Simulation summary

- rhombohedral TiCaCl6 (space group No. 166): PET-MAD-S 1.6 (machine-learned potential) formation energy from the elements -2.1 eV atom⁻¹
- trigonal Al4Ga4Te3SeS4 (space group No. 156), -1.5% uniaxial strain along [11-20]: SevenNet-0+D3(BJ) (machine-learned potential) average volume per atom 24 Å³/atom
- trigonal Mo2HfSe8 (space group No. 164): PET-OMAD-S+D3(BJ) (machine-learned potential) (remark: doubtful: it relaxed to a cell whose proportions differ from the given one's by over 8%) c11 52.87 GPa, c12 72.18 GPa, c13 24.89 GPa, c33 26.96 GPa, c44 9.73 GPa
- rhombohedral GeBi2Se4 (space group No. 166), +1.6% biaxial strain in the (0001) plane: PBEsol lattice parameter a 3.921 Å, c lattice constant 39.23 Å, ρ 7.692 g/cm3, mean distance to the closest neighbouring atom 2.793 Å, shortest Se nearest-neighbour distance 2.695 Å, longest Se–X distance (X = first-shell neighbor) 2.988 Å
- trigonal CrCsS2O8 (space group No. 147): PBEsol formation energy from the elements -1.8 eV atom⁻¹
- tetragonal Zn6CuMn (space group No. 123), +3% biaxial strain in the (001) plane, other dimensions held: OFR2 magnetic moment per atom 0.4 μ_B/atom
- hexagonal Al2Cu3W (space group No. 194): r²SCAN N(E) within ~0.4 eV of EF 0.403 states/eV per atom
- monoclinic Hg10Au3AgMg2 (space group No. 8): r²SCAN+SOC (remark: doubtful: it includes the strain energy of another functional's geometry) formation energy from the elements -0.1 eV atom⁻¹
- hexagonal SnRhU (space group No. 189): PBEsol lattice parameter a 7.213 Å, c lattice constant 4.038 Å, ρ 12.59 g/cm3, mean distance to the closest neighbouring atom 2.803 Å [expt.: a = 7.375, c = 3.996 Å (Fe2P type, powder, X-ray diffraction)]
- orthorhombic CuAg2Li3 (space group No. 38): HSE06 N(E) within ~0.2 eV of EF 0.267 states/eV per atom
- orthorhombic IrY4Se3 (space group No. 65): SevenNet-0 (machine-learned potential) minimum optical phonon frequency ω_min at the Γ point (imaginary modes negative) 68.07 1/cm
- PtCuF4 (space group Immm), -1.5% uniaxial strain along [100]: HSE06 theoretical band gap Eg 0.0 eV
- orthorhombic SnCaS3 (space group No. 63): r²SCAN average volume per atom 22 Å³/atom
- monoclinic AlRbP (space group No. 12): PBEsol transverse acoustic velocity vT in polycrystalline form 2.559 km/s, θD^el 287.7 K
- hexagonal CuLaP (space group No. 194), on the lattice of LaPdP: PBEsol N(E) within ~0.2 eV of EF 0.875 states/eV per atom, arithmetic mean of the Voigt and Reuss shear moduli 48.18 GPa, Young's modulus (Voigt–Reuss–Hill average) 120.2 GPa, c11 148.6 GPa, c12 31.50 GPa, c13 61.69 GPa
- tetragonal Al2Co (space group No. 139), on the lattice of RuAl2: HISS theoretical band gap Eg 0.0 eV
- rhombohedral PbSnSeTe (space group No. 160): r²SCAN+rVV10 formation energy from the elements -0.5 eV atom⁻¹
- CBrN (space group R3m): HSE06+BSE binding energy of the lowest zero-momentum exciton 2.873 eV, optical gap (lowest bright exciton) 4.140 eV, refractive index at 589 nm including excitonic effects 1.794
- orthorhombic InIrSr (space group No. 62): MACE-MPA-0 (machine-learned potential) arithmetic mean of the Voigt and Reuss shear moduli 23.98 GPa, Young's modulus (Voigt–Reuss–Hill average) 63.97 GPa, Poisson's ratio from the Hill-averaged bulk and shear moduli 0.334, longitudinal sound velocity vl (polycrystalline) 3.286 km/s, transverse acoustic velocity vT in polycrystalline form 1.641 km/s, θD^el 188.6 K
- NbSeS (space group P3m1): r²SCAN+D3(BJ) formation energy from the elements -1.1 eV atom⁻¹
- monoclinic Sn2Zn2GeO8 (space group No. 12): r²SCAN theoretical Eg (direct) 2.371 eV
- SrLaF5 (space group C2/c): r²SCAN theoretical Eg (direct) 7.604 eV
- rhombohedral TaMo3C2N2 (space group No. 166), on the lattice of Zr3TaC2N2: PBEsol+DMFT maximum long-time d-shell magnetic moment in the paramagnetic phase 0.561 μ_B, largest instantaneous d-shell magnetic moment 1.869 μ_B, quasiparticle mass enhancement 1/Z 1.319
- Ni2SnCuIn2 (space group P-6m2): r²SCAN average volume per atom 17 Å³/atom
- orthorhombic IrAsO2F6 (space group No. 65): LDA magnetic moment per atom 0.2 μ_B/atom
- LaInSe3 (space group R3m): r²SCAN+rVV10 electron effective mass 0.21 m0
- trigonal Ga2Ir2ScSr (space group No. 164): vdW-DF2 minimum optical phonon frequency ω_min at the Γ point (imaginary modes negative) 56.89 1/cm
- trigonal W4HfSe10 (space group No. 164): r²SCAN+rVV10 formation energy from the elements -0.5 eV atom⁻¹
- tetragonal TiSc2MgO (space group No. 123): vdW-DF-C09 theoretical band gap Eg 0.0 eV
- monoclinic Al2In2BP5 (space group No. 8), -2.4% biaxial strain in the (010) plane: GW (G₀W₀@r²SCAN) theoretical band gap Eg 1.4 eV
- CrCo12Sn3 (space group P4/mmm): SevenNet-l3i5 (machine-learned potential) formation energy from the elements 0.0 eV atom⁻¹
- NbMo (space group Pm-3m): PET-OMAD-S (machine-learned potential) formation energy from the elements -0.1 eV atom⁻¹